DFT results

crystal, symmetry, functional, result
orthorhombic magnesium gallium antimonide (Mg6GaSb), "Pmm2, No. 25", PBE+D3(BJ), mean density of states in a window of roughly ±0.2 eV centred on E_F 0.369 states/eV per atom
NaLiY2Se4, Cm, PBEsol, hole effective mass m_h* harmonically averaged over directions 0.378 m_e